Computed values

α-cristobalite SiO2(101) with 4.9 single silanols per nm², band of the O-H stretch of OH bonded to Si (one mode per cell) at the reacting site after the step In-O-H* + HfCl4 → In-O-HfCl3* + HCl (earlier: InMe3 binds at O-H and loses Me as CH4, then H2O replaces the grafted group's Me with OH, releasing CH4 (twice)), 1.6 nm² cell | r2SCAN+rVV10 (remark: the product may have lower forms) | mean length of the stretching bonds: 0.961 Å | Cartesian force constant between the bond's two atoms (along the bond): 50.1 eV/Å²